DFT results

| formula | symmetry | theory | total magnetic moment per atom [μB per atom] |
|---|---|---|---|
| CsRh(HF₂)F₄ | P1̄ | r2SCAN | 0.11 |